DFT results

tetragonal Ti$_{3}$CN$_{2}$ in I4/mmm, (001) face, 6.4 Å thick by r2SCAN+rVV10 → calculated electronic band gap 0.00 eV
GeAs, ultrathin sheet by LDA → E$_{vac}$ − E$_{VBM}$ 5.47 eV
trigonal PtSeS in P3m1 by vdW-DF-cx → mean density of states in a window of roughly ±0.4 eV centred on E$_{F}$ 0.133 states/eV per atom
trigonal Cd$_{2}$Zn$_{2}$S$_{3}$Te in P3m1 by PBEsol+D3(BJ) (remark: doubtful: it includes the strain energy of another functional's geometry) → ΔH$_{f}$ -0.54 eV per atom